{"formula": "amorphous InGaZnO4 (cooled at 270 K/ps)", "case": "O atom (bonded to 1 In and 2 Ga; 3.77 Å from the defect) at an O vacancy (charge +2; the missing O was bonded to 2 Ga and 1 Zn; nearest metals Ga at 2.1 Å, Ga at 2.7 Å, Zn at 2.7 Å, Ga at 3.4 Å and Zn at 3.9 Å)", "xc": "DFT-r2SCAN", "remark": "not checked against measurements; a learned potential made the glass; without the cell's charged background, about 0.2 eV higher per unit of positive charge; with the core hole its sign may differ", "initial-state O 1s binding-energy shift (relative to its element's mean in the defect-free film) [eV]": 0.36, "initial-state O 1s binding-energy shift (relative to the same atom without the defect) [eV]": 0.10}